Computed values

orthorhombic La₃Al₉Ge₂ [Immm] / DFT-r2SCAN / average Bader volume of La: 23.1 Å^3 / average Bader volume of Al: 19.3 Å^3 / average Bader volume of Ge: 26.3 Å^3
orthorhombic Hf₃Nb₃Al₂ [Pmmm] / DFT-r2SCAN / second-order elastic constant C11: 196 GPa / second-order elastic constant C12: 93.6 GPa / second-order elastic constant C13: 134 GPa / second-order elastic constant C22: 203 GPa / second-order elastic constant C23: 98.3 GPa / second-order elastic constant C33: 175 GPa